DFT results

Within r²SCAN, SnNi5As in No. 123 is found to have a shear modulus of 54.8 GPa, a Young's modulus E of 149 GPa, a Poisson coefficient of 0.36, a mass density of 9.03 g/cm3, a modulus of hydrostatic compression of 179 GPa and a universal anisotropic index of 0.32. MnMg14CuO16 in No. 47 was studied in r2SCAN+U, where its shear modulus equals 113 GPa, its Young's modulus E equals 278 GPa, its Poisson coefficient equals 0.23, its mass density equals 3.95 g/cm3, its modulus of hydrostatic compression equals 169 GPa and its universal anisotropic index equals 0.42. Within r²SCAN, PtErSi in No. 62 is found to have a shear modulus of 71.0 GPa, a Young's modulus E of 183 GPa, a Poisson coefficient of 0.29, a mass density of 11.9 g/cm3, a modulus of hydrostatic compression of 146 GPa and a universal anisotropic index of 0.26. C4H4BaO6 (barium tartrate) in No. 19 was studied in r2SCAN+rVV10, where its shear modulus equals 20.9 GPa, its Young's modulus E equals 54.1 GPa, its Poisson coefficient equals 0.30, its mass density equals 3.12 g/cm3, its modulus of hydrostatic compression equals 41.9 GPa and its universal anisotropic index equals 1.1. Within r²SCAN, Al3Sc2Ge2 in No. 12 is found to have a shear modulus of 65.5 GPa, a Young's modulus E of 159 GPa, a Poisson coefficient of 0.22, a mass density of 4.26 g/cm3, a modulus of hydrostatic compression of 93.5 GPa and a universal anisotropic index of 0.15. Ti3HfN in No. 31 was studied in r²SCAN, where its shear modulus equals 62.0 GPa, its Young's modulus E equals 163 GPa, its Poisson coefficient equals 0.31, its mass density equals 7.18 g/cm3, its modulus of hydrostatic compression equals 143 GPa and its universal anisotropic index equals 2.7. InY4N3 in No. 194 was studied in r²SCAN, where its shear modulus equals 79.4 GPa, its Young's modulus E equals 194 GPa, its Poisson coefficient equals 0.22, its mass density equals 5.95 g/cm3, its modulus of hydrostatic compression equals 118 GPa and its universal anisotropic index equals 0.04. BeNa2SiO4 in No. 14 was studied in r²SCAN, where its shear modulus equals 56.1 GPa, its Young's modulus E equals 140 GPa, its Poisson coefficient equals 0.25, its mass density equals 2.85 g/cm3, its modulus of hydrostatic compression equals 92.6 GPa and its universal anisotropic index equals 0.27.